Q: What does hybrid DFT (HSE06) give for ScTaO4 [Cmmm]?
A: The cell volume per atom is 11.8 Å3/atom.

Q: What does DFT (PBEsol) give for Sr2BaCd [P4mm]?
A: The cell volume per atom is 43.7 Å3/atom.

Q: What does hybrid DFT (HSE06) give for InVO<sub>4</sub>-V?
A: The calculated band gap is 3.04 eV.

Q: What does MACE-MPA-0 (machine-learned potential) give for Cs<sub>2</sub>RuBrCl<sub>5</sub> [I4mm]?
A: The transverse acoustic velocity v<sub>T</sub> in polycrystalline form is 1.126 km s⁻¹ and the Debye characteristic temperature from elastic data is 114.9 K.